Calculations on a substrate-free Hf0.5Zr0.5O2 film 5 cation layers thick, cut parallel to the (101) plane of the tetragonal P42/nmc crystal (indexed on a 3.6 × 3.6 × 5.2 Å cell, Hf and Zr in alternate planes, with 4 H2O taken up on each face per 45 Å² cell) with r2SCAN+rVV10 (remark: not checked against measurements; the bare film is only metastable; it may have no barrier to the lower form; sensitive to the arrangement of H; only metastable) yield an ionization energy shift with respect to the bare film (referenced to the bulk band edge, average of both faces) of -1.86 eV.